MgZn2Si3N6 [Cm]; PBE+D3(BJ) (remark: doubtful); static permittivity: 10.1
GeBiSbSe4 [R3m]; HSE06@PBE; calculated widest gap near the Fermi level: 0.455 eV; calculated gap between filled and empty levels: 0.455 eV
trigonal NbMoS4 [P-3m1], neutral S antisite on the Mo site (SMo), periodic cell with 36 atoms; optB88-vdW (remark: doubtful); density of states within about 0.4 eV of the Fermi level: 0.462 states/eV per atom
rhombohedral ScVC2(11-20) surface [R-3m], 9.2-Å-thick slab; GGA-PBE; mean distance to the nearest neighbour: 2.017 Å; distance between the film's outermost nuclei: 7.854 Å; shortest distance between two atoms: 1.897 Å
WO2, (100) thin film, about 10 Å thick, with sulfur in place of the outermost oxygen; GGA-PBEsol; density of states within about 0.2 eV of the Fermi level: 0.371 states/eV per atom
3R-CaSi2(10-11) surface, 6.5-Å-thick slab; GGA-PBEsol; mean distance to the nearest neighbour: 2.563 Å; distance between the film's outermost nuclei: 4.173 Å; shortest distance between two atoms: 2.361 Å
ScF3 [Pm-3m]; LDA (VWN); calculated band gap: 6.01 eV
monoclinic InGaAlN3(100) surface [P21], 9.8-Å-thick slab; r²SCAN; mean distance to the nearest neighbour: 1.905 Å; distance between the film's outermost nuclei: 8.245 Å; shortest distance between two atoms: 1.789 Å
tetragonal CuZnAl4(100) surface [I422], 9.3-Å-thick slab; GGA-PBEsol; density of states within about 0.2 eV of the Fermi level: 0.402 states/eV per atom
hexagonal Mo3VS8 [P-6m2], S-site Br (Br_{S}) (site 2 of 4), 12.5% Br substitution; GGA-PBEsol (remark: doubtful); density of states within about 0.4 eV of the Fermi level: 0.098 states/eV per atom
HfZrO4 [Pc]; HSE06@PBE; calculated widest gap near the Fermi level: 5.759 eV; calculated gap between filled and empty levels: 5.759 eV
WV3S4Te4 [P3m1], I substituting for Te (site 3 of 4), 25% I; rVV10; density of states within about 0.4 eV of the Fermi level: 0.458 states/eV per atom; spin polarisation near the Fermi level: -20.41 %; net spin moment of the cell: 1.734 μB; largest spin moment on one atom: 0.784 μB
zinc blende ZnS(110) surface [F-43m], 5.8-Å-thick slab; HSE06@PBE; calculated band gap: 3.53 eV [experiment: bulk ZnS (sphalerite, F-43m): band gap = 3.6 eV]
orthorhombic Cs2SnBr2I4(110) surface [Imm2], 13.2-Å-thick slab; HSE06@PBE; electron affinity: 4.96 eV
D023-ZrGa3 [I4/mmm], (100) surface, 4.0 Å film; GGA-PBE; mean distance to the nearest neighbour: 2.619 Å; distance between the film's outermost nuclei: 2.884 Å; shortest distance between two atoms: 2.448 Å
cubic ordered Cs0.5Rb0.5CdBr3 [Fm-3m]; rSCAN; calculated band gap: 1.16 eV